Q: What does r2SCAN give for the (001) surface of NbWNi6 [Pmm2] (remark: on the second side of (001), S next to Ni, H to Ni and W)?
A: The final-state energy for H2S dissociation onto adjacent sites (r2SCAN) is -2.27 eV.

Q: What does r2SCAN give for the (010) surface of Sc6Ni5Ru [Cmmm] (remark: on (010), next to Ni and Sc)?
A: The final-state energy for H2S dissociation onto adjacent sites (r2SCAN) is -2.93 eV.

Task: estimate the r2SCAN result for the (110) surface of LaNi3Rh2 [Cmmm] (remark: on the LaRh side of (110), next to La and Rh).
Answer: final-state energy for H2S dissociation onto adjacent sites (r2SCAN) -2.90 eV

Task: estimate the r2SCAN result for the (111) surface of Ni20Zn3B6 [Fm-3m] (remark: on the Ni6Zn side of (111), next to Ni).
Answer: final-state energy for H2S dissociation onto adjacent sites (r2SCAN) -2.27 eV

Q: What does r2SCAN give for the (101) face of Ni2HfSi [Pnma, no. 62] (remark: on (101), S next to Hf and Ni, H to Si)?
A: The final-state energy for H2S dissociation onto adjacent sites (r2SCAN) is -2.57 eV.

Q: What does r2SCAN give for the (11-20) face of W2Ni3Si Laves phase (remark: on (11−20), next to Ni and W)?
A: The final-state energy for H2S dissociation onto adjacent sites (r2SCAN) is -2.91 eV.

Task: estimate the r2SCAN result for the (001) face of YPd6Cd5 [P2/m, no. 10] (remark: on (001), S next to Cd, H to Pd).
Answer: final-state energy for H2S dissociation onto adjacent sites (r2SCAN) -0.61 eV

Q: What does r2SCAN give for the (114) face of Pd3Ag [I4/mmm, no. 139] (remark: on (114), S next to Pd, H to Ag and Pd)?
A: The final-state energy for H2S dissociation onto adjacent sites (r2SCAN) is -1.42 eV.